Calculated properties

When ScNiPt4 [Cmmm] is calculated with r2SCAN, the mean distance from Pt to its 6 nearest neighbours is 2.626 Å. We ran r²SCAN+D3(BJ) on monoclinic HfPtSe₃Te [#6] and found that its mean distance from Pt to its 6 nearest neighbours is 2.599 Å. When TiPt3Se8 [P2/m] is calculated with r²SCAN+D3(BJ), the mean distance from Pt to its 6 nearest neighbours is 2.513 Å. We ran r²SCAN+D3(BJ) on monoclinic TiHf₂PtSe₈ [#10] and found that its mean distance from Pt to its 6 nearest neighbours is 2.543 Å and its mean distance from Hf to its 6 nearest neighbours is 2.649 Å.